Calculated properties

Compound & Symmetry & Functional & Remark & Electron effective mass [m0] \\
\hline
SrSbO3 & C2/m & PBEsol+D3 & - & 0.35 \\
NaZnHgGaO4 & I-4 & DFT-HSE06 & - & 0.25 \\
monoclinic Cu2CdGeSSe3 & Cm & DFT-r2SCAN & - & 0.06 \\
LaBiO2Te & I4mm & DFT-r2SCAN & - & 0.21 \\
AgAs2 & P21/c & DFT-PBEsol & - & 0.17 \\
tetragonal ordered BeSn0.5Ge0.5P2 & I-4 & vdW-DF2 & - & 0.37 \\
Cd3Hg2SeTe4 & R3m & DFT-r2SCAN & doubtful: the gap is so narrow that the bands may be inverted & 0.03 \\
monoclinic BiSbSSe2 & Cm & SCAN & - & 0.20 \\
monoclinic Y2NBr3 & C2/m & DFT-PBEsol & - & 1.38 \\
Al3GaTe10 & P1 & r2SCAN+D3(BJ) & - & 0.46 \\
monoclinic ZnCdHgO3 & C2/m & DFT-r2SCAN & - & 0.26 \\
orthorhombic RaMg2S3 & Immm & r2SCAN+D4 & - & 0.44 \\